First-principles data

rev-vdW-DF2 run on the reaction cyclo[C(CH2)CCCHCH]* → CH2C(C)CHCHC* on Sc/Si-terminated ScSi(010) (axes c < a < b) (remark: not checked against measurements) finished: reaction energy (each species adsorbed separately) = 0.51 eV
DFT-HSE06 run on interstitial C near the interface of SiO2 on the polar faces of 4H-SiC, 1.0 Å into the amorphous SiO2 from interface 1, the Si face, (0001), of 4H-SiC against SiO2, bonded to 1 H + 1 O + 1 Si at charge +2, bonded to 1 O + 3 Si at charge -2 (remark: one site in one model; includes a wider rearrangement of the stack; the defect moves or rebonds away from this site; this method missed its lab check) finished: effective correlation energy U (charge 0) = 4.37 eV, effective correlation energy U (charge -1) = -0.47 eV
DFT-r2SCAN run on amorphous mixed oxide of indium, gallium and zinc in the atomic proportions 5:1:3, O atom (bonded to 3 In and 1 Zn; 2.93 Å from the defect) at interstitial H (charge +1; as a hydroxyl; nearest metals Zn at 2.4 Å, In at 2.7 Å, Ga at 2.8 Å, In at 2.8 Å and Zn at 3.0 Å) (remark: not checked against measurements; a learned potential made the glass; without the cell's charged background, about 0.2 eV higher per unit of positive charge; with the core hole its sign may differ) finished: initial-state O 1s binding-energy shift (relative to its element's mean in the defect-free film) = 0.55 eV, initial-state O 1s binding-energy shift (relative to the same atom without the defect) = 0.03 eV
r2SCAN on r2SCAN+rVV10 geometries run on bare Si(100), with buckled dimers (p(2×2)), C atom (in CH3; bonded to 3 H, and to Si of the surface) of reacted AlMeCl2 (split into AlCl2 (on Si) and CH3 (on Si)), coverage 0.85 per nm² (remark: other products may be lower) finished: Bader charge of C (ground state) = -0.62 e, Bader charge of C (with the core hole, counting its charge) = -1.40 e, adsorbate's gain of Bader electrons with the core hole (which overstates the charge transfer) = 0.25
r2SCAN ΔSCF on r2SCAN+rVV10 geometries run on amorphous SiO2 with 4.1 OH groups/nm², Al atom (in AlCl; bonded to Cl, and to 3 O of the surface) of the adsorbed product of the step O-H* + O-AlMeCl* → (O)2AlCl* + CH4 (earlier: AlMe2Cl monomer binds at O-H and loses Me as CH4), coverage 0.69 per nm² (remark: its lab check passed, but had no case like this; one small patch, and a learned potential made the glass; the surface is metastable, as it has a lower form; its calibration, in a metal, may not carry over; the product may have lower forms) finished: core-level Al 2p3/2 binding energy (from the vacuum level of the adsorbate-free surface, calibrated to one measured line) = 80.95 eV
rev-vdW-DF2 run on gaseous Sn(C7H5O2)(Me)3 (C7H5O2 has SMILES O=c1cccccc1[O-]), from the crystal with space group P21/c, 4 formula units per primitive cell finished: dipole moment = 2.38 D, mean Sn-O bond length = 2.258 Å, mean Sn-C bond length = 2.166 Å
DFT (LDA) run on 3-layer MoSe2 slab with the stacking sequence AbA BcB CaC, sites lettered from the bottom, anions in capitals (remark: not checked against measurements) finished: valence band maximum relative to the vacuum above = -5.281 eV, conduction band minimum relative to the vacuum above = -4.357 eV
r2SCAN+rVV10 run on a single Ir adatom on Ru(0001) under 1.5% of biaxial compression finished: distance to the nearest Ru atom (at the easiest hop's saddle) = 2.38 Å, height above the clean surface's outermost atom (at the easiest hop's saddle) = 1.93 Å, Bader charge (at the easiest hop's saddle) = -0.32 e, magnitude of its Hirshfeld spin moment (at the easiest hop's saddle) = 0.91 μB
r2SCAN with a full core hole run on amorphous mixed oxide of indium, gallium and zinc in the atomic proportions 2:1:2, O atom (neighbours Ga at 1.95 Å (which has 4 O), Zn at 2.09 Å (4 O), In at 2.13 Å (5 O), In at 2.28 Å (6 O); 2.47 Å from the defect) at an O vacancy (charge +2; the missing O was bonded to 3 In; nearest metals In at 2.2 Å, In at 2.9 Å, In at 3.0 Å, Zn at 3.1 Å and Ga at 3.6 Å), 1 eV broadening, energy scale calibrated to ZnO's measured peak (remark: not checked against measurements; a learned potential made the glass) finished: peak cross-section of the O K-edge absorption (1st of 2 peaks) = 1.09 Mb, peak cross-section of the O K-edge absorption (2nd of 2 peaks) = 1.04 Mb
ωB97M-V//r2SCAN+rVV10 run on bare AlN(10-10), reaction MoO2Cl2 → MoO2Cl* + Cl* (dissociative adsorption), 0.93 nm² cell (remark: not checked against measurements) finished: reaction energy (from the separated reactants to the product) = -4.77 eV
optB88-vdW//rev-vdW-DF2 run on Al adlayer on the Rh(211) surface, 1.07 nm² cell (remark: not checked against measurements) finished: mean formation energy per adsorbate (16.9 per nm², against Al(s)) = -1.16 eV
r2SCAN ΔSCF run on amorphous indium gallium oxide with an atomic In:Ga ratio of 3:1, O atom (neighbours Ga at 1.81 Å (which has 4 O), In at 2.12 Å (5 O), In at 2.16 Å (5 O); 3.39 Å from the defect) at an O vacancy (charge 0; the missing O was bonded to 4 In; nearest metals In at 1.9 Å, In at 2.1 Å, In at 2.3 Å, In at 3.0 Å and Ga at 3.2 Å) (remark: not checked against measurements; a learned potential made the glass; it may ionize in a larger cell) finished: core-level O 1s binding-energy shift (relative to its element's mean in the defect-free film) = -0.27 eV